r2SCAN+rVV10 predicts that Y2SnSb [Cmcm] has a Bader partial charge averaged over Y sites of 1.63 e, a Bader partial charge averaged over Sn sites of -1.46 e and a Bader partial charge averaged over Sb sites of -1.81 e.
r2SCAN predicts that orthorhombic Sr2Al2O5 [Ima2] has a Bader partial charge averaged over Sr sites of 1.59 e, a Bader partial charge averaged over Al sites of 2.56 e and a Bader partial charge averaged over O sites of -1.66 e.
r2SCAN predicts that hexagonal Ti5CuSb3 [P6_3/mcm] has a Bader partial charge averaged over Ti sites of 1.11 e, a Bader partial charge averaged over Cu sites of -1.01 e and a Bader partial charge averaged over Sb sites of -1.51 e.
r2SCAN gives orthorhombic Ba3ThF10 [Cmcm] a Bader partial charge averaged over Ba sites of 1.74 e, a Bader partial charge averaged over Th sites of 3.00 e and a Bader partial charge averaged over F sites of -0.82 e.
r2SCAN gives tetragonal Y4SiS3 [I4/mmm] a Bader partial charge averaged over Y sites of 1.75 e, a Bader partial charge averaged over Si sites of -2.15 e and a Bader partial charge averaged over S sites of -1.62 e.
r2SCAN+rVV10 predicts that orthorhombic K2AgVS4 [Fddd] has a Bader partial charge averaged over K sites of 0.84 e, a Bader partial charge averaged over Ag sites of 0.35 e, a Bader partial charge averaged over V sites of 1.57 e and a Bader partial charge averaged over S sites of -0.90 e.
r2SCAN gives hexagonal Hf3Zr3AlSb2 [P-62m] a Bader partial charge averaged over Hf sites of 0.73 e, a Bader partial charge averaged over Zr sites of 1.05 e, a Bader partial charge averaged over Al sites of -1.61 e and a Bader partial charge averaged over Sb sites of -1.86 e.
r2SCAN predicts that orthorhombic Y4Rh3Si [Pmm2] has a Bader partial charge averaged over Y sites of 1.60 e, a Bader partial charge averaged over Rh sites of -1.72 e and a Bader partial charge averaged over Si sites of -1.25 e.